Q: What does r²SCAN give for ordered Sr0.5Ca0.5RuGe (P4mm, #99)?
A: The number of electrons in occupied 4d states per Ru atom is 7.7, the normalized first moment of the occupied Ru 4d projected density of states about E_F is -2.06 eV, the number of electrons in occupied 4s states per Ge atom is 1.5, the normalized first moment of the occupied Ge 4s projected density of states about E_F is -8.92 eV, the number of electrons in occupied 4p states per Ge atom is 3.2 and the normalized first moment of the occupied Ge 4p projected density of states about E_F is -2.98 eV.

Q: What does r²SCAN+U give for Ni3(AsO4)2 (P-1)?
A: The number of electrons in occupied 3d states per Ni atom is 8.2, the occupied Ni 3d band centre relative to the VBM is -2.60 eV, the number of electrons in occupied 4s states per As atom is 0.6, the occupied As 4s band centre relative to the VBM is -9.11 eV, the number of electrons in occupied 4p states per As atom is 1.2 and the occupied As 4p band centre relative to the VBM is -5.34 eV.